Calculated properties

YScO3 (Ibca, orthorhombic), point defect Al_{i}
functional: r2SCAN, against HSE06's band edges
defect's acceptor level, above the valence-band top: 4.91 eV
defect's deepest level, from the nearer band edge: 1.55 eV

MgBeSe2 (I-42d, tetragonal), point defect Au_{Mg}
functional: r2SCAN, against HSE06's band edges
defect's acceptor level, above the valence-band top: 1.63 eV
defect's deepest level, from the nearer band edge: 1.63 eV

HgGa4P4Se (R3m), Si on P's site
functional: a hydrogen-like model (on r2SCAN's band mass)
remark: a hydrogen-like estimate
defect's acceptor level, above the valence-band top: 0.05 eV
defect's deepest level, from the nearer band edge: 0.05 eV

open-framework Si (Si24), vanadium at a substitutional site
functional: r2SCAN, against HSE06's band edges
defect's acceptor level, above the valence-band top: 0.34 eV
defect's deepest level, from the nearer band edge: 0.34 eV

SrSiO3 (Pm-3m, cubic), point defect Ag_{Sr}
functional: r2SCAN, against HSE06's band edges
defect's acceptor level, above the valence-band top: 1.51 eV
defect's deepest level, from the nearer band edge: 1.51 eV

Cd3ZnTe4 (I-42m), Cu on Cd's site
functional: r2SCAN+rVV10, against HSE06's band edges
defect's acceptor level, above the valence-band top: 0.24 eV
defect's deepest level, from the nearer band edge: 0.24 eV

TbCuW2O8 (P-1), interstitial Al
functional: r2SCAN, against HSE06's band edges
remark: 4f levels left out
defect's acceptor level, above the valence-band top: 2.25 eV
defect's deepest level, from the nearer band edge: 1.26 eV

Cu2SiTe2Se (Cmc2_1, orthorhombic), point defect Ni_{i}
functional: r2SCAN, against HSE06's band edges
defect's acceptor level, above the valence-band top: 0.87 eV
defect's deepest level, from the nearer band edge: 0.14 eV

tetragonal MgCd2ZnSe4 (#82), substitutional K impurity at the Zn site
functional: r2SCAN+rVV10, against HSE06's band edges
defect's acceptor level, above the valence-band top: 0.98 eV
defect's deepest level, from the nearer band edge: 0.98 eV

Sr3SiO (Pnma, orthorhombic), point defect Va_{Sr}
functional: a hydrogen-like model (on r2SCAN+rVV10's band mass)
remark: a hydrogen-like estimate
defect's acceptor level, above the valence-band top: 0.01 eV
defect's deepest level, from the nearer band edge: 0.02 eV

GaAlSe3 (Cc, monoclinic), point defect Va_{Ga}
functional: a hydrogen-like model (on r2SCAN+rVV10's band mass)
remark: a hydrogen-like estimate
defect's acceptor level, above the valence-band top: 0.10 eV

ordered Mg0.5Zn0.5Se0.5S0.5 (P3m1, trigonal), point defect Ag_{Mg}
functional: r2SCAN, against HSE06's band edges
defect's acceptor level, above the valence-band top: 0.89 eV
defect's deepest level, from the nearer band edge: 0.89 eV

ordered MgSe0.75S0.25 (R3m, rhombohedral), point defect Ag_{Mg}
functional: r2SCAN+rVV10, against HSE06's band edges
defect's acceptor level, above the valence-band top: 1.61 eV
defect's deepest level, from the nearer band edge: 1.61 eV
peak of the defect's emission: 1.73 eV
defect's classical barrier to capture: 2.13 eV

β-CdP2 (P4_32_12, tetragonal), point defect Na_{Cd}
functional: r2SCAN, against HSE06's band edges
defect's acceptor level, above the valence-band top: 0.20 eV
defect's deepest level, from the nearer band edge: 0.20 eV

CdBe4Te5 (I-4m2, tetragonal), point defect Sn_{Te}
functional: r2SCAN+rVV10, against HSE06's band edges
defect's acceptor level, above the valence-band top: 1.48 eV
defect's deepest level, from the nearer band edge: 1.00 eV

Si2BAs (I-42d, tetragonal), point defect P_{i}
functional: a hydrogen-like model (on r2SCAN's band mass)
remark: a hydrogen-like estimate
defect's acceptor level, above the valence-band top: 0.04 eV
defect's deepest level, from the nearer band edge: 0.04 eV

ZnIn2SnO6 (R3, rhombohedral), point defect Mg_{Sn}
functional: r2SCAN, against HSE06's band edges
defect's acceptor level, above the valence-band top: 1.50 eV
defect's deepest level, from the nearer band edge: 1.47 eV

ordered Bi2Te1.5Se1.5 (R3m, rhombohedral), point defect O_{i}
functional: r2SCAN+rVV10, against HSE06's band edges
defect's acceptor level, above the valence-band top: 0.38 eV
defect's deepest level, from the nearer band edge: 0.26 eV

Pb2SbI (R-3m, rhombohedral), point defect C_{i}
functional: a hydrogen-like model (on r2SCAN+rVV10's band mass)
remark: a hydrogen-like estimate
defect's acceptor level, above the valence-band top: 0.00 eV
defect's deepest level, from the nearer band edge: 0.00 eV

ordered BeSnAs0.5P1.5 (C2, monoclinic), point defect In_{Sn}
functional: a hydrogen-like model (on r2SCAN's band mass)
remark: a hydrogen-like estimate
defect's acceptor level, above the valence-band top: 0.03 eV
defect's deepest level, from the nearer band edge: 0.03 eV

CdZn2Se3 (Cc), K on Zn's site
functional: r2SCAN+rVV10, against HSE06's band edges
defect's acceptor level, above the valence-band top: 0.65 eV
defect's deepest level, from the nearer band edge: 0.65 eV

Ir3Si5 (P21/c), Fe on Ir's site
functional: a hydrogen-like model (on r2SCAN's band mass)
remark: a hydrogen-like estimate
defect's acceptor level, above the valence-band top: 0.01 eV

Cd2Zn2TeSe3 (C2), Ag on Cd's site
functional: r2SCAN+rVV10, against HSE06's band edges
defect's acceptor level, above the valence-band top: 0.57 eV
defect's deepest level, from the nearer band edge: 0.57 eV
peak of the defect's emission: 1.05 eV
defect's classical barrier to capture: 1.81 eV

BeSnAsP (Cc), V on Sn's site
functional: r2SCAN, against HSE06's band edges
defect's acceptor level, above the valence-band top: 0.23 eV
defect's deepest level, from the nearer band edge: 0.23 eV
peak of the defect's emission: 1.00 eV
defect's classical barrier to capture: 1.53 eV